| Formula | Case | Functional | Remark | Ground-state intrinsic atomic orbital charge q_IAO of C [e] |
|---|---|---|---|---|
| SiO2 on the polar faces of 4H-SiC | C atom (bonded to 4 Si at 1.87 to 1.91 Å; 3.1 Å from the defect's centre; 0.7 Å into the 4H-SiC from the interface at the C face (000-1) of 4H-SiC) at Si on C's site (charge +1; spin moment 1 μB; 0.4 Å into the 4H-SiC from the interface at the C face (000-1) of 4H-SiC) in a stack | HSE06 | one small model of the interface | -1.07 |